## rearranged bare monoclinic HfO2(001) after adsorption of 8.5 HCl/nm², surface area of 1.05 nm² per cell
r2SCAN+rVV10 results
remark: a rebuilt layer, which a real surface needn't reach
mean net atomic charge (Bader) of added H with 1 O neighbors: 0.64 e
average H–O distance for added H with 1 bonded O neighbours: 0.975 Å